Computed values

Crystal & System & Theory & Remark & Segregation energy from the sixth atomic layer to the top atomic layer, negative if favourable [eV] & Energy change on moving the atom from the sixth layer to the second layer [eV] & E$_{seg}$ (layer 6 → layer 3), negative if favorable [eV] & Segregation energy from layer 6 to layer 4, negative if favorable [eV] \\
\hline
clean GaAs(110) (ε$_{∥}$ = +3.0%) & neutral Zn atom on Ga's site, 1.44 nm² cell & HSE06-D3(BJ)//r2SCAN+rVV10 & r2SCAN+rVV10 missed its lab check; its electronic state is in doubt & -0.41 & -0.02 & -0.08 & -0.04 \\
clean AlAs (110) & neutral Cd atom on Al's site, 1.36 nm² cell & r2SCAN+rVV10 & this method missed its lab check & -0.76 & -0.19 & -0.09 & -0.01 \\
clean InP (110) & neutral O atom on P's site, 1.47 nm² cell & r2SCAN+rVV10 & this method missed its lab check & -0.75 & -0.21 & 0.06 & -0.05 \\
clean AlN (10$\bar{1}$0) & neutral P atom on N's site, 1.23 nm² cell & rev-vdW-DF2//r2SCAN+rVV10 & r2SCAN+rVV10 missed its lab check & -2.95 & -0.85 & -0.45 & -0.08 \\